Simulation summary

At the r2SCAN+rVV10 level, monoclinic Cs₂B₂S₇ in C2/c shows an electron density-of-states effective mass of 3.4 m₀, an effective density of states in the conduction band at room temperature of 1.6e+20 cm^-3, a ΔE to next CB of 0.02 eV, a hole mass of 7.3 m₀, a density of states effective mass of holes of 7.6 m₀ and a Nv at room temperature of 5.2e+20 cm^-3.

According to DFT (r2SCAN), rhombohedral Sr₃Ta₂O₈ in R-3m has an electron density-of-states effective mass of 0.45 m₀, an effective density of states in the conduction band at room temperature of 7.5e+18 cm^-3, a ΔE to next CB of 1.00 eV, a hole mass of 3.1 m₀, a density of states effective mass of holes of 11 m₀ and a Nv at room temperature of 9.1e+20 cm^-3.

According to r2SCAN+U, orthorhombic ordered Sr₀.₅Ca₀.₅MnO₃ in Pmc2₁ has an electron density-of-states effective mass of 3.2 m₀, an effective density of states in the conduction band at room temperature of 1.5e+20 cm^-3, an energy distance to the next-lowest conduction band with the same spin orientation of 0.00 eV, a hole mass of 2.9 m₀, a density of states effective mass of holes of 5.6 m₀ and a Nv at room temperature of 3.4e+20 cm^-3.

According to r2SCAN+rVV10, orthorhombic diantimony triselenide has an electron density-of-states effective mass of 0.18 m₀, an effective density of states in the conduction band at room temperature of 1.9e+18 cm^-3, a ΔE to next CB of 0.40 eV, a hole mass of 0.74 m₀, a density of states effective mass of holes of 0.82 m₀ and a Nv at room temperature of 1.9e+19 cm^-3.

At the DFT (r2SCAN) level, SrSi2B2O8 in Pnma shows an electron density-of-states effective mass of 0.53 m₀, an effective density of states in the conduction band at room temperature of 9.6e+18 cm^-3, a ΔE to next CB of 1.25 eV, a hole mass of 18 m₀, a density of states effective mass of holes of 20 m₀ and a Nv at room temperature of 2.3e+21 cm^-3.

At the DFT (r2SCAN) level, triclinic Ca₁₃Nb₃Si₈O₃₆ in P1 shows an electron density-of-states effective mass of 11 m₀, an effective density of states in the conduction band at room temperature of 8.6e+20 cm^-3, an energy distance to the next-lowest conduction band with the same spin orientation of 0.31 eV, an energy offset to the CBM of the other spin channel of 0.05 eV, a density of states effective mass of holes of 11 m₀ and a Nv at room temperature of 9.2e+20 cm^-3.

At the DFT (r2SCAN) level, orthorhombic HoWB₄ in Pbam shows an electron density-of-states effective mass of 1.7 m₀, an effective density of states in the conduction band at room temperature of 5.4e+19 cm^-3, a ΔE to next CB of 0.06 eV, a hole mass of 0.36 m₀, a density of states effective mass of holes of 1.1 m₀ and a Nv at room temperature of 2.9e+19 cm^-3.

At the DFT (r2SCAN) level, orthorhombic LiInF₄ in Pbcn shows an electron density-of-states effective mass of 0.59 m₀, an effective density of states in the conduction band at room temperature of 1.1e+19 cm^-3, a ΔE to next CB of 0.76 eV, a hole mass of 9.7 m₀, a density of states effective mass of holes of 11 m₀ and a Nv at room temperature of 9.6e+20 cm^-3.

At the r2SCAN+rVV10 level, triclinic C₉H₈N₂O in P-1 shows an electron density-of-states effective mass of 6.1 m₀, an effective density of states in the conduction band at room temperature of 3.7e+20 cm^-3, a ΔE to next CB of 0.00 eV, a hole mass of 2.6 m₀, a density of states effective mass of holes of 3.1 m₀ and a Nv at room temperature of 1.4e+20 cm^-3.

According to r2SCAN+rVV10, C12H12Br2Cl2CuN2 in P-1 has an electron density-of-states effective mass of 12 m₀, an effective density of states in the conduction band at room temperature of 1e+21 cm^-3, an energy distance to the next-lowest conduction band with the same spin orientation of 1.34 eV, an energy offset to the CBM of the other spin channel of 1.35 eV, a hole mass of 50 m₀ and a density of states effective mass of holes of 11 m₀.

At the r2SCAN+rVV10 level, NaLiGeBr4 in Imma shows an electron density-of-states effective mass of 1.1 m₀, an effective density of states in the conduction band at room temperature of 2.8e+19 cm^-3, a ΔE to next CB of 0.68 eV, a hole mass of 1.3 m₀, a density of states effective mass of holes of 1.7 m₀ and a Nv at room temperature of 5.6e+19 cm^-3.

At the r2SCAN+rVV10 level, orthorhombic CsDyCdSe₃ in Cmcm shows an electron density-of-states effective mass of 0.84 m₀, an effective density of states in the conduction band at room temperature of 1.9e+19 cm^-3, a ΔE to next CB of 0.12 eV, a hole mass of 0.77 m₀, a density of states effective mass of holes of 1.2 m₀ and a Nv at room temperature of 3.1e+19 cm^-3.

At the r2SCAN+rVV10 level, RbTl2TmI6 in R3 shows an electron density-of-states effective mass of 5.3 m₀, an effective density of states in the conduction band at room temperature of 3e+20 cm^-3, a ΔE to next CB of 0.00 eV, a hole mass of 1.4 m₀, a density of states effective mass of holes of 1.4 m₀ and a Nv at room temperature of 4.2e+19 cm^-3.

At the r2SCAN+rVV10 level, monoclinic CsAlP₂Se₇ in C2 shows an electron density-of-states effective mass of 0.90 m₀, an effective density of states in the conduction band at room temperature of 2.1e+19 cm^-3, a ΔE to next CB of 0.51 eV, a hole mass of 1.4 m₀, a density of states effective mass of holes of 2.8 m₀ and a Nv at room temperature of 1.2e+20 cm^-3.

At the r2SCAN+rVV10 level, trigonal Gd₂SiCl₂ in P-3m1 shows an electron density-of-states effective mass of 1.0 m₀, an effective density of states in the conduction band at room temperature of 2.6e+19 cm^-3, an energy distance to the next-lowest conduction band with the same spin orientation of 0.00 eV, a hole mass of 1.3 m₀, a density of states effective mass of holes of 2.3 m₀ and a Nv at room temperature of 8.9e+19 cm^-3.

According to r2SCAN+U, BaMn(SO4)2 in P321 has an electron density-of-states effective mass of 1.2 m₀, an effective density of states in the conduction band at room temperature of 3.4e+19 cm^-3, an energy distance to the next-lowest conduction band with the same spin orientation of 0.28 eV, an energy offset to the CBM of the other spin channel of 0.02 eV, a hole mass of 13 m₀ and a density of states effective mass of holes of 17 m₀.